Computed values

LDA predicts that GeSi₅ (Imm2) has a calculated E_gap of 0.50 eV. rev-vdW-DF2 predicts that Hf₂Se₃Te (P3̄m1) (P3m1-ordered, unlike-pair fraction 12%) has a calculated E_gap of 0.00 eV. r2SCAN predicts that Li₃OCl (Pm3̄m) ((111) in-plane biaxial strain of +0.75%) has a mean atomic volume of 11.8 A^3/atom. LDA predicts that Zr₂InC MAX phase (P6₃/mmc) has an electronic DOS in a window of about ±0.2 eV centered on the Fermi energy of 0.296 states/eV per atom. PBEsol gives Zn₆S₂Se₃Te (P3m1) (+3% [0001]/[11̄00] shear strain) an average distance from each atom to its closest neighbor of 2.392 Å, a shortest Zn–X distance (X in the first shell) of 2.304 Å and a distance from Zn to its farthest first-shell neighbor of 2.616 Å. PBE predicts that CaMgF4 (P4/mmm) (+2% biaxial strain in the (100) plane, other dimensions held) has an average distance from each atom to its closest neighbor of 2.270 Å, a shortest Mg–X distance (X in the first shell) of 2.242 Å and a distance from Mg to its farthest first-shell neighbor of 2.272 Å. r2SCAN predicts that Ag has an elastic modulus C44 of 45.01 GPa. In experiments on it, the C44 is 46 GPa (single crystal, 300 K). PBEsol predicts that Ni8Ge3Si (Pmm2) has an electronic DOS in a window of about ±0.4 eV centered on the Fermi energy of 0.550 states/eV per atom. PBE+D3(BJ) gives MgCdZnO₃ (magnesium cadmium zinc oxide) (P3m1) ((112̄0) in-plane biaxial strain of -1%) an electron band mass of 0.21 m₀. PBE gives intermetallic Ti₂NbCu₃ (P3m1) (under an applied pressure of 15 GPa) (remark: doubtful: the k-mesh, or the interpolation on it, may be too coarse) an electronic DOS in a window of about ±0.2 eV centered on the Fermi energy of 0.949 states/eV per atom. PBE gives MoTiSi₂ (molybdenum titanium silicide) (P6̄m2) a ΔHf of -0.37 eV/atom. PBE gives Ge₂Sn₃SiN₈ (Pm) ((100) in-plane biaxial strain of -0.75%) a total energy per atom referenced to zero strain of 1.251 meV per atom and an average in-plane stress (σxx + σyy)/2 (tensile > 0) of -1.715 GPa. PBE0@PBE predicts that rock-salt PbTe (Fm-3m) has a calculated direct band gap of 1.587 eV. As measured, it has a smallest direct gap of 0.32 eV (rocksalt, 300 K). PBE predicts that BaCaMn2O6 (P4/mmm) (+1.5% biaxial strain in the (001) plane) (remark: not the ground state; doubtful) has an electronic DOS in a window of about ±0.2 eV centered on the Fermi energy of 0.303 states/eV per atom and a spin polarization ratio near the Fermi energy of 93.18 %. PBE predicts that ZrGeSi (Fdd2) has an electronic DOS in a window of about ±0.2 eV centered on the Fermi energy of 0.344 states/eV per atom. LDA predicts that S2SiO6 (P21/c) (on the lattice of Se2SiO6) has an electron band mass of 0.68 m₀.